Calculated properties

r2SCAN+rVV10 run on unsupported 6-cation-layer slab model of the rutile (P42/mnm) TiO2 (101) surface, 2×1 cell, 1 × (O → 2 Cl) on each face, 50 Å² cell (remark: not checked against measurements) finished: mean bond length of O bound to 3 cations (at the surface) = 1.99 Å, mean Bader charge of O bound to 3 cations (at the surface) = -1.17 e
r2SCAN+rVV10 run on substrate-free Hf0.5Zr0.5O2 film 6 cation layers thick, cut parallel to the (-111) plane of the monoclinic P21/c crystal, alternating Hf and Zr planes, 2 H2O adsorbed per 44 Å² cell on each surface (remark: not checked against measurements; sensitive to the arrangement of H) finished: mean bond length of O bound to 3 cations (at the face with the higher vacuum level) = 2.13 Å, mean Bader charge of O bound to 3 cations (at the face with the higher vacuum level) = -1.32 e, mean bond length of O bound to 4 cations (at the face with the higher vacuum level) = 2.18 Å, mean Bader charge of O bound to 4 cations (at the face with the higher vacuum level) = -1.36 e, mean bond length of OH bound to 1 cation (at the face with the higher vacuum level) = 2.09 Å, mean Bader charge of OH bound to 1 cation (at the face with the higher vacuum level) = -0.69 e